First-principles data

According to r²SCAN, Sr2Sc2O5 [C2/m] has a m*_DOS (electrons) of 1.5 m_e, an effective conduction band density of states (300 K) of 4.6e+19 cm^-3, an energy separation to the next conduction band of 1.13 eV, a m_h of 1.7 m_e, a valence-band density-of-states effective mass of 2.7 m_e and an effective density of states in the valence band at 300 K of 1.1e+20 cm^-3.
At the r²SCAN level, L10 AuFe shows a real relative permittivity (n² − k²) at 633 nm of -10 and a dielectric loss factor ε″ at 633 nm wavelength of 11.
At the r²SCAN level, Pd3PtSb2 [Cmc2_1] shows a number of 5p electrons per antimony atom in filled states of 3.3 and an occupied Sb 5p band centre relative to E_F of -4.50 eV.
According to r²SCAN+rVV10, IrTe4W [Cm] has a C46 of -8.2 GPa.
At the r²SCAN+rVV10 shifted to the HSE06 gap level, ordered Mg0.5Cd0.5Se [R3m] shows a refractive index perpendicular to the c axis at 589 nm of 2.45 and a refractive index at 589 nm for light polarized along c of 2.42.
At the r²SCAN+U+rVV10 level, Br8CoLi3Na3 [R-3m] shows a principal EFG component V_zz at the Na site of -0.26 ×10²¹ V/m², an asymmetry parameter of the electric field gradient at Na of 0.32, a magnitude of C_Q(Na) of 0.666 MHz, a max. NQR freq. (Na) of 0.339 MHz, a principal EFG component V_zz at the Li site of 0.008 ×10²¹ V/m² and an asymmetry parameter of the electric field gradient at Li of 0.68.
According to r²SCAN, TaV4Ru5 [P4/mmm] has a C_abs/V of a small sphere in water (400–700 nm) of 6.7 μm²/μm³ and a C_abs/V of a small sphere in water (700–1350 nm) of 3.3 μm²/μm³.
At the r²SCAN+rVV10 level, BaSrTe4 [P4/nbm] shows a mean Bader effective charge Q_B of Ba of 1.39 e, a mean Bader effective charge Q_B of Sr of 1.47 e and a mean Bader effective charge Q_B of Te of -0.72 e.
At the r²SCAN level, Au3Nb13 [Pmmm] shows a d_NN(Nb–Nb) of 2.55 Å and a distance between the nearest niobium and gold atoms of 2.91 Å.
According to r²SCAN+U, Al4Cr2O12Zn3 [C2/m] has a C11 of 374 GPa, a C12 of 106 GPa, a C13 of 140 GPa, a C22 of 355 GPa, a C23 of 149 GPa and a C33 of 348 GPa.
At the r²SCAN+rVV10 level, Cl5K2Te [Cmcm] shows a colour parameter L* of 64, a CIELAB red-green coordinate a* of -7, a yellowness (b*) of 40 and a CIELAB chroma of 40.
At the r²SCAN level, AcAl3O7Sr [Cmm2] shows a calculated smallest valence-to-conduction band separation at the same k-point of 4.97 eV and a calculated band gap including spin-orbit coupling of 4.76 eV.
At the r²SCAN+rVV10 shifted to the HSE06 gap level, GaI4InTl2 [P2/m] shows a calculated E_onset − E_g of 0.40 eV, a threshold energy for direct absorption of 10 per micrometer of 2.92 eV, an α_direct at λ = 589 nm of 0.84 per μm and a photovoltaic efficiency limit of a 0.5 μm film from direct optical transitions of 17.8 %.
At the r²SCAN+rVV10 level, Ba2Sr4As3O2 [I4/mmm] shows a bare Drude plasma energy of 1.51 eV, a minimum unscreened plasma energy over polarizations of 0.42 eV, an energy of the lowest-lying plasmon of 0.90 eV, a spectral width of the transmission window above the plasmon of 1.14 eV, a total solar absorptance of an opaque surface of 76 % and a light transmittance τ_v of a 10 nm layer of 85 %.
According to r²SCAN, Nb4Ru5Ir [P-1] has a mean Bader effective charge Q_B of Nb of 1.27 e, a mean Bader effective charge Q_B of Ru of -0.77 e and a mean Bader effective charge Q_B of Ir of -1.23 e.
According to r²SCAN, SrLaCu3 [Cmcm] has a ⟨V_Bader⟩(Sr) of 25.3 Å3, a ⟨V_Bader⟩(La) of 23.3 Å3 and a ⟨V_Bader⟩(Cu) of 24.1 Å3.
At the r²SCAN level, O3PbZr [R-3c] shows a principal EFG component V_zz at the Pb site of 16.1 ×10²¹ V/m², an asymmetry parameter of the electric field gradient at Pb of 0.00, a principal EFG component V_zz at the Zr site of 2.01 ×10²¹ V/m², an asymmetry parameter of the electric field gradient at Zr of 0.00, a magnitude of C_Q(Zr) of 8.57 MHz and a max. NQR freq. (Zr) of 2.57 MHz.
At the r²SCAN+rVV10 shifted to the HSE06 gap level, Cl3KSn [R3c] shows a refractive index perpendicular to the c axis at 589 nm of 1.96 and a refractive index at 589 nm for light polarized along c of 1.91.
At the r²SCAN level, MoMnRh6 [P4/mmm] shows a mean Bader effective charge Q_B of Mo of 1.06 e, a mean Bader effective charge Q_B of Mn of 0.91 e and a mean Bader effective charge Q_B of Rh of -0.33 e.
According to r²SCAN, ZrTaC2 [R-3m] has a plasma frequency of 6.24 eV, a v_F,rms of 8.10 ×10⁵ m/s, a product of resistivity and mean free path of 10.6 ×10⁻¹⁶ Ω m², a minimum plasma frequency of 6.06 eV, a plasma frequency along the direction where it is highest of 6.60 eV and a ρ_0λ along the best axis of 9.57 ×10⁻¹⁶ Ω m².
At the r²SCAN level, Ag5Pt [Cm] shows a modulus of rigidity of 34.6 GPa, a tensile modulus of 95.0 GPa, a Poisson ratio (ν) of 0.37, a density ρ of 12.1 g cm⁻³, a bulk modulus of 124 GPa and a universal elastic anisotropy (A_U) of 0.31.
At the r²SCAN level, In2RhSn [Cmcm] shows a real relative permittivity (n² − k²) at 633 nm of -2.5 and a dielectric loss factor ε″ at 633 nm wavelength of 26.
At the HSE06 level, CuFe3N [Pm-3m] shows a calculated bandgap energy of 0.00 eV.
At the HSE06 level, Ti3Pd4Sb4 [I-42m] shows a calculated bandgap energy of 0.96 eV.